Calculations on KMg3Al8 in P3m1, no. 156 with r2SCAN meta-GGA yield a magnetic moment of 0.00 μB/atom. With r²SCAN+rVV10, we obtain for AuAsSe in Pnma, no. 62 a magnetic moment of 0.00 μB/atom. Calculations on SnTe2 in P-3m1, no. 164 with optB88-vdW yield a magnetic moment of 0.00 μB/atom. With r2SCAN meta-GGA, we obtain for AgIr2O6 in P-31m, no. 162 a magnetic moment of 0.00 μB/atom.